First-principles data

With GGA-PBEsol, we obtain for CoPt6Ni5 in Cmmm a K0 of 253 GPa.

With GGA-PBEsol, we obtain for FeV₁₁ in Immm, orthorhombic a K0 of 207 GPa.

With SevenNet-0 (machine-learned potential), we obtain for SrIrCoSi2 in I-4m2 a K0 of 87 GPa.

Calculations on Ta16AgAu in C2/m with EAM (force field) yield a K0 of 174 GPa.